1. LaNiAl (C2/m): DFT-r2SCAN a 11.40 Å, lattice parameter b 4.348 Å, c-axis lattice parameter 5.152 Å, ρ_calc 5.955 g/cm^3, ⟨d_NN⟩ 2.529 Å, angle β between the conventional lattice vectors a and c 101.2 degrees
2. UCo5Si3 (P4/mmm): DFT-PBEsol a 3.774 Å, c-axis lattice parameter 7.730 Å, ρ_calc 9.305 g/cm^3, ⟨d_NN⟩ 2.348 Å, d_min(Si–first shell) 2.238 Å, longest Si–neighbour distance in the first coordination sphere 2.674 Å
3. SrAuAg (C2/m, No. 12): DFT-PBEsol a 10.96 Å, lattice parameter b 4.733 Å, c-axis lattice parameter 7.490 Å, ρ_calc 9.023 g/cm^3, ⟨d_NN⟩ 2.915 Å, angle β between the conventional lattice vectors a and c 132.0 degrees
4. Cd2Hg4S3Se3 (Cm, No. 8), -0.8% (100) biaxial strain: DFT-r2SCAN a 18.78 Å, lattice parameter b 4.249 Å, c-axis lattice parameter 8.496 Å, ρ_calc 6.841 g/cm^3, ⟨d_NN⟩ 2.594 Å, d_min(Cd–first shell) 2.552 Å